NaCuZrS3 (Cmcm); r²SCAN+rVV10; formation energy -1.4 eV/atom
Hf5Al3 (I4/mcm); GGA-PBEsol; formation energy -0.3 eV/atom